Simulation summary

Within PBEsol against the same mixture relaxed again, Al13O20 (space group C2/m) (compare: mixture) is found to have an energy above the competing phase assemblage at the GGA-PBEsol level of 67 meV per atom.

Ni2IrPt2 (space group R-3m) (compare: mixture) was studied in PBEsol against the same mixture relaxed again, where its energy above the competing phase assemblage at the GGA-PBEsol level equals 55 meV per atom.

Within PBEsol against the same mixture relaxed again, GeSi8C9 (space group P3m1) (compare: mixture) is found to have an energy above the competing phase assemblage at the GGA-PBEsol level of 49 meV per atom.

LiYMg6 (space group P-43m) (compare: mixture) was studied in PBEsol against the same mixture relaxed again, where its energy above the competing phase assemblage at the GGA-PBEsol level equals 50 meV per atom.

Fe2GaB2 (space group Cmmm) (compare: mixture) was studied in PBEsol against the same mixture relaxed again, where its energy above the competing phase assemblage at the GGA-PBEsol level equals 55 meV per atom.

Within PBEsol against the same mixture relaxed again, full-Heusler Fe2TiGe (compare: mixture) is found to have an energy above the competing phase assemblage at the GGA-PBEsol level of -133 meV per atom.

BaSc4Ru2Sn (space group Cmcm) (compare: mixture) was studied in PBEsol against the same mixture relaxed again, where its energy above the competing phase assemblage at the GGA-PBEsol level equals 10 meV per atom.

Zr9Sn3C8 (space group R-3m) (compare: mixture) was studied in PBEsol against the same mixture relaxed again, where its energy above the competing phase assemblage at the GGA-PBEsol level equals 79 meV per atom.